Co<sub>5</sub>CuIn<sub>6</sub> [Cmmm, No. 65]; r2SCAN (remark: doubtful); lowest optical phonon at the zone centre (negative if imaginary): 64.72 cm⁻¹
Ir<sub>3</sub>Mg<sub>4</sub> [R-3m, No. 166]; PBEsol; lowest optical phonon at the zone centre (negative if imaginary): 25.20 cm⁻¹
ordered Al<sub>0.25</sub>In<sub>0.5</sub>Ga<sub>0.25</sub>P<sub>0.75</sub>Sb<sub>0.25</sub> [Pm, No. 6], biaxially strained by +1.6% in the (001) plane; r2SCAN; energy relative to the unstrained cell: 5.863 meV/atom; mean in-plane stress, positive in tension: 2.285 GPa
Ga<sub>2</sub>Al<sub>4</sub>As<sub>5</sub>P [P3m1, No. 156]; PET-OMat-S (machine-learned potential); shear modulus (Hill average): 40.25 GPa; Young's modulus (Hill average): 100.3 GPa; elastic constant C11: 124.1 GPa; elastic constant C12: 43.39 GPa; elastic constant C13: 28.70 GPa; elastic constant C33: 142.1 GPa